DFT results

an O vacancy near the interface of amorphous HfO2 on amorphous InGaZn4O7, 2.7 Å into the amorphous InGaZn4O7 from interface 1, at a site bonded to 1 Ga + 3 Zn; HISS (remark: one site in one model; a metastable level in HSE06; the glass itself may hold the carrier; the same calculation in HSE06 missed its lab check); (+1/0) charge transition level above the VBM of amorphous InGaZn$_4$O$_7$: 2.77 eV
(101)-oriented α-cristobalite SiO$_2$ with a single-silanol surface concentration of 4.9 × 10¹⁴ cm⁻², surface O atom (bonded to H and Si, and to Hf of the adsorbate; level with the adsorbate-free surface's top heavy atom) beside the adsorbed product of the step O-Hf(NEt2)3* → O-Hf(NHEt)(NEt2)2* + CH2=CH2 (earlier: Hf(NEt2)4 binds at O-H and loses NEt2 as HNEt2), coverage 0.61 per nm²; HSE06 ΔSCF on r2SCAN+rVV10 geometries (remark: its lab check passed, but had no case like this; the product may have lower forms); O 1s BE (vs. E$_{vac}$ of the adsorbate-free surface, one-point calibration to experiment): 538.82 eV; O 1s BE shift from the substrate signal: 0.86 eV
gaseous TiCp(OH), name: (cyclopentadienyl)(hydroxo)titanium; binary-encounter-Bethe (BEB) theory on Hartree-Fock orbitals with an ωB97M-V threshold (remark: not checked against measurements; Hartree-Fock's electronic state may differ from DFT's); electron-impact ionization rate constant (Maxwellian EEDF, T$_e$ = 2 eV): 9.8e-16 m³/s; electron-impact ionization rate constant (Maxwellian EEDF, T$_e$ = 3 eV): 5.3e-15 m³/s; electron-impact ionization rate constant (Maxwellian EEDF, T$_e$ = 5 eV): 2.7e-14 m³/s; electron-impact ionization rate constant (Maxwellian EEDF, T$_e$ = 10 eV): 1.2e-13 m³/s
CoCp2 adsorbed on bare α-Al2O3(0001), coverage 0.73 per nm², intact; r2SCAN+rVV10 (remark: not checked against measurements; partly dissociated, with a bond stretched by over 18%; a dense layer's value rather than a lone molecule's); adsorption energy, defined as E(adsorbate/surface) − E(surface) − E(free adsorbate): -1.51 eV
gas-phase reaction ZnF2 + H2O → ZnF(OH) + HF; ωB97M-V//PBE0-D3(BJ) (remark: not checked against measurements); ΔH$_{rxn}$ at 298 K: 25.1 kJ mol⁻¹; reaction Gibbs energy, Δ$_r$G, at T = 298 K and p = 1 bar: 22 kJ mol⁻¹; reaction Gibbs energy, Δ$_r$G, at T = 500 K and p = 1 bar: 20 kJ mol⁻¹; reaction Gibbs energy, Δ$_r$G, at T = 700 K and p = 1 bar: 18 kJ mol⁻¹
two adjacent Se vacancies on the same face of suspended single-layer 1T-PtSe$_2$; rev-vdW-DF2 (remark: depends on the cell's size; not checked against measurements); binding energy (neutral pair from neutral constituents, energy released on pairing): -0.07 eV
H$_3$PO$_4$-assisted hydrolysis of the Si–O bond in Si(OH)$_3$-OAl(OH)$_2$(H$_2$O) (aluminum silicate cluster model) in aqueous solution, 3 further explicit waters, etchant at 1 mol/L, associative path; r2SCAN-D4/SMD//B3LYP-D4 (remark: this method missed its lab check; in ωB97M-V/SMD it lies below a neighboring minimum, so is no barrier from that side; includes the metal's uptake of water; the metal may hold too few waters; forms with a further bridge, which can be much lower, were left out); Gibbs free energy of the second transition state (H transfer) relative to the separated reactants at 25 °C: 32.4 kJ mol⁻¹
clean Mo(110) surface, triethylaluminium adsorbed on a full inhibitor layer of (dimethylamino)trimethylsilane (bound by SiMe3(NMe2) → SiC5H14N* + ½ H2; 2.0 per nm²), 1.54 nm² cell; transition-state theory on r2SCAN+rVV10 (remark: not checked against measurements; the inhibitors move aside, over an unknown barrier; with estimated vibrations); activation energy for molecular desorption from the Arrhenius equation at 250 °C: 1.63 eV; log10(ν$_{des}$ / s⁻¹) for desorption of the intact molecule at 250 °C: 19.9; common logarithm of k$_{des}$ in s⁻¹ for the molecularly adsorbed species leaving intact at 150 °C: 0.5; common logarithm of k$_{des}$ in s⁻¹ for the molecularly adsorbed species leaving intact at 250 °C: 4.2; common logarithm of k$_{des}$ in s⁻¹ for the molecularly adsorbed species leaving intact at 350 °C: 6.7
a-Si$_3$N$_4$ surface bearing 4.3 NH$_2$ groups and 4.3 NH groups per nm², trichloro(cyclopentadienyl)hafnium adsorbed on a full inhibitor layer of acetylacetone (enol) (bound by Hacac + NH2* → C5H7O2* + NH3; 3.4 per nm²), 1.16 nm² cell; transition-state theory on ωB97M-V//r2SCAN+rVV10 (remark: not checked against measurements; one patch of a glass that a learned potential made; the slab has a lower form; with estimated vibrations); activation energy for molecular desorption from the Arrhenius equation at 250 °C: 1.15 eV; common logarithm of k$_{des}$ in s⁻¹ for the molecularly adsorbed species leaving intact at 150 °C: 7.0; common logarithm of k$_{des}$ in s⁻¹ for the molecularly adsorbed species leaving intact at 250 °C: 9.6; common logarithm of k$_{des}$ in s⁻¹ for the molecularly adsorbed species leaving intact at 350 °C: 11.4
reaction 3 Al3Ti(s) + Ti(N(CH3)2)2Cl2(g) → 2 AlN(s) + 4 TiC(s) + 19/3 Al(s) + 1/3 [AlCl3]2(g) + 6 H2(g); optB88-vdW//rev-vdW-DF2 (remark: this method missed its lab check, putting depositions too far uphill); reaction energy (electronic): -6.25 eV; reaction Gibbs energy at 200 °C with all gaseous species at partial pressures of 1 bar: -10.23 eV; reaction Gibbs energy at 300 °C with all gaseous species at partial pressures of 1 bar: -10.77 eV; reaction Gibbs energy at 400 °C with all gaseous species at partial pressures of 1 bar: -11.33 eV
gas-phase oxygen atom transfer reaction Ru(C$_6$H$_6$) + N$_2$O → RuO(C$_6$H$_6$) + N$_2$; transition-state theory with Eckart tunneling on r2SCAN-D4//ωB97X-D3(BJ) (ωB97X-V for some structures) (remark: the same calculation in ωB97M-V missed its lab check on rates; needs a change of spin, so may be far slower; overstated, as the saddle lies below the reactants; a path in another spin may be far faster); log10 k$_{HPL}$ (singlet pathway, T = 100 °C, k in cm³/molecule/s): -9.4; log10 k$_{HPL}$ (singlet pathway, T = 200 °C, k in cm³/molecule/s): -9.6; log10 k$_{HPL}$ (singlet pathway, T = 300 °C, k in cm³/molecule/s): -10.2; log10 k$_{HPL}$ (singlet pathway, T = 400 °C, k in cm³/molecule/s): -10.7
the gas-phase ligand exchange WH2Cp2 + AlH3 → WH3Cp + AlH2Cp; ωB97M-V//ωB97X-D3(BJ); Eckart tunnelling factor κ for the highest singlet-path TS at 100 °C: 1; Eckart tunnelling factor κ for the highest singlet-path TS at 200 °C: 1; Eckart tunnelling factor κ for the highest singlet-path TS at 300 °C: 1; Eckart tunnelling factor κ for the highest singlet-path TS at 400 °C: 1
polar orthorhombic (Pca21) ZrO2 with Gd on 6.25% of the cation sites and compensating vacancies on 1.56% of the O sites, (111) film at -1% biaxial strain, one quasi-random Zr30Gd2O63 cell, uniform polarization reversal through the tetragonal structure; DFT-r2SCAN (remark: not checked against measurements); activation barrier for ferroelectric switching: 29.8 meV per formula unit; ΔE between final and initial polarization states, E$_{final}$ − E$_{initial}$, with dopants kept on their original sites: 18.2 meV per formula unit; P$_{sp}$ (half the switching charge along c): 47.7 μC/cm²
isolated system of one neutral hydrogen atom and one neutral bromine atom, lowest electronic state found, relative to the separate atoms; scalar-relativistic LDA (remark: not checked against measurements); interaction energy at a separation of 0.05 Å: 6785.7 eV; interaction energy at a separation of 0.07 Å: 4251.8 eV; interaction energy at a separation of 0.1 Å: 2494.6 eV; interaction energy at a separation of 0.125 Å: 1740.2 eV; interaction energy at a separation of 0.15 Å: 1266.8 eV; interaction energy at a separation of 0.2 Å: 725.0 eV
HF$_2$⁻-induced splitting of the Al–O bond in a water-solvated aluminum silicate cluster (Al(OH)$_2$(H$_2$O)-OSi(OH)$_3$), 3 further explicit waters, etchant at 1 mol/L, a path on which the metal first binds the new group; LC-ωPBE-D3(BJ)/SMD//B3LYP-D4 (remark: this method missed its lab check; includes the metal's uptake of water; the metal may hold too few waters; forms with a further bridge, which can be much lower, were left out); Gibbs energy ΔG at 25 °C of the third intermediate referenced to the separated reactants (uncleaved bond, new ligand other than water at the metal centre): -36.5 kJ mol⁻¹; relative Gibbs energy of the post-reaction complex (25 °C, separated reactants as zero): -55.5 kJ mol⁻¹
wurtzite-type Al$_{0.67}$Sc$_{0.33}$N with calcium substituted on 8.33% and silicon on 8.33% of the cation sites, stress-free, one quasi-random Al24Sc16Si4Ca4N48 cell; DFT-HSE06 (remark: the same calculation in r2SCAN+rVV10 missed its lab check); ε∞ (E ⊥ c): 4.82; out-of-plane optical dielectric constant (parallel to c): 5.00
an isolated pair of neutral Be and Ni atoms, lowest electronic state found, relative to the separate atoms; scalar-relativistic Hartree-Fock (remark: not checked against measurements); interaction energy at a separation of 0.8 Å: 48.04 eV; interaction energy at a separation of 0.9 Å: 29.77 eV; interaction energy at a separation of 1 Å: 19.51 eV; interaction energy at a separation of 1.1 Å: 13.59 eV; interaction energy at a separation of 1.2 Å: 10.01 eV; interaction energy at a separation of 1.3 Å: 7.192 eV
germanium, Zr on a lattice site (Zr$_\text{Ge}$), neutral, Zr relaxed off the site, 1e20 defects/cm³; PBEsol (partly with r2SCAN force constants) + T-matrix and Boltzmann transport (remark: the same calculation in r2SCAN missed its lab check; from a small supercell, whose images affect the defect strongly; the host's gap nearly or wholly closes in this functional); k$_L$ (T = 300 K, boundary scattering length 20 nm): 4.92 W m⁻¹ K⁻¹; k$_L$ (T = 300 K, boundary scattering length 100 nm): 8.14 W m⁻¹ K⁻¹; k$_L$ (T = 300 K, boundary scattering length 1000 nm): 12.9 W m⁻¹ K⁻¹
gaseous LuI⁺, doublet, cation of: lutetium monoiodide; ωB97X-D3(BJ); d(Lu–I): 2.588 Å
amorphous In-Ga oxide (In:Ga = 3:1), Ga atom (bonded to 4 O; 3.44 Å from the defect) at interstitial H (charge +1; as a hydroxyl; nearest metals In at 2.4 Å, Ga at 2.6 Å, In at 2.7 Å, In at 2.9 Å and Ga at 3.2 Å); LAK on r2SCAN geometries (remark: such values missed their lab check; a learned potential made the glass); C_Q (e²qQ/h) of ⁷¹Ga: 17.7 MHz
Si(111), with one Cl on each top Si atom, after replacing 5.2 Cl per nm² by F, removal of one surface atom as SiF2(g), 1.15 nm² cell; rev-vdW-DF2//r2SCAN+rVV10 (remark: not checked against measurements; an upper bound; its electronic state is in doubt); removal energy of the most easily removed site found, with surface species providing any ligands: 4.44 eV
rutile titanium(IV) oxide (P4$_2$/mnm), In incorporated on the Ti sublattice (In$_\text{Ti}$); DFT-HSE06 (remark: a lower state may be missing; a charge may not be stable; a further charge may be stable; not checked against measurements); highest thermodynamically stable charge state: 1 e
peroxo species hosting self-trapped holes (charge state +2) in amorphous In-Ga-Zn-O (cation composition 1:3:2), on atoms within a few Å of an O site at the top of the valence band, originally bonded to Ga at 1.91 Å, Zn at 1.94 Å, In at 2.02 Å; DFT-r2SCAN (remark: a learned potential made the glass; not checked against measurements, and a related check on crystals missed; one site in one model; the holes would rather be in the valence band); E$_{CBM}$ - E(+2/0): 2.03 eV; E(+2/0) - E$_{VBM}$: -0.41 eV
*CH$_3$C(C)C(CH$_2$)CH$_3$ → *CH$_3$C(CH$_2$)C(C)CH$_2$ + *H over Ru(10-15); RPBE//rev-vdW-DF2; activation energy (E$_a$) relative to the adsorbed reactant state: 0.12 eV
isolated system of one neutral hydrogen atom and one neutral boron atom, lowest electronic state found, relative to the separate atoms; scalar-relativistic PBE0 (remark: not checked against measurements); interaction energy at a separation of 0.6 Å: 11.23 eV; interaction energy at a separation of 0.7 Å: 4.584 eV; interaction energy at a separation of 0.8 Å: 0.729 eV; interaction energy at a separation of 0.9 Å: -1.472 eV; interaction energy at a separation of 1 Å: -2.674 eV
polar orthorhombic (Pca21) HfO2 with Al on 6.25% of the cation sites and V on 6.25% of the cation sites, stress-free, one quasi-random Hf28Al2V2O64 cell; DFT-r2SCAN (remark: not checked against measurements); average high-frequency dielectric constant ε$_∞$: 4.81
N on S's site beside a vacancy of S across the layer in free-standing monolayer 2H-MoS2; r2SCAN+rVV10 (remark: a lower bound, as the guest's own compounds aren't counted; not checked against measurements); E$_{form}$ of the neutral defect, Mo-rich, N reference: N$_2$ gas: 1.19 eV; E$_{form}$ of the neutral defect, S-rich, N reference: N$_2$ gas: 3.96 eV
solute Si(CH$_3$)(OH)$_2$-OH in liquid H2O, before any attack on the bond shown by the dash; ωB97M-V/SMD//B3LYP-D4; bond order (Wiberg) of the Si–O linkage to the departing fragment: 0.75; net atomic charge of the silicon centre from intrinsic atomic orbitals: 1.86 e; IAO-derived partial atomic charge on the O being displaced: -0.92 e; HOMO energy level (E$_{HOMO}$): -11.130 eV; LUMO energy level (E$_{LUMO}$, potentially a diffuse state): 0.699 eV
Ir(CH2CHCH2)2(CH2CCH2) adsorbed on Ir(211); r2SCAN+rVV10//rev-vdW-DF2 (remark: the same calculation in rev-vdW-DF2 missed its lab check); reaction energy of formation from solid iridium, gaseous CH$_4$ and gaseous H$_2$: 5.58 eV
aqueous cleavage of the Hf-N bond of Hf(NH2)3-NHHf(NH2)3 (a cluster model of a nitrogen-rich nitride of Hf) by H2O2 (keeping its O-O bond), 3 further explicit waters, etchant at 1 mol/L, an alternative to the lowest path found, a path on which the metal first binds the new group; ωB97M-V/SMD//B3LYP-D4 (remark: this method missed its lab check; the metal has fewer neighbors than in many solids, so may react far more easily than its film; the metal may hold too few waters; ωB97M-V's barriers on metals are below measured ones; forms with a further bridge, which can be much lower, were left out); activation free energy at 25 °C (largest rise from the reactants or any earlier minimum): 57.9 kJ mol⁻¹
amorphous In-Ga-O with In:Ga = 2:1, O atom (bonded to 3 In and 1 Ga at 1.96 to 2.27 Å), defect-free, quenched sample 2; LAK on r2SCAN geometries (remark: such values missed their lab check; a learned potential made the glass); C_Q(¹⁷O): -2.31 MHz
ordered Hf$_{0.5}$Zr$_{0.5}$O$_2$ (Pc), Sb incorporated on the Hf sublattice (Sb$_\text{Hf}$), an ordered alloy, in its lowest form at each charge; DFT-r2SCAN (remark: not checked against measurements); V$_{rel}$ (q = +1, E$_F$ = VBM): 1.1 Å3; relaxation volume in charge state +1 with the Fermi level at the conduction band minimum: 3.2 Å3; dE_f/dε_∥ ((001) biaxial strain, tension positive, charge state +1, E$_F$ = E$_{VBM}$): -38 meV/%; dE_f/dε (uniaxial stress ∥ [100], tensile ε > 0, q = +1, E$_F$ = E$_{VBM}$): -66 meV/%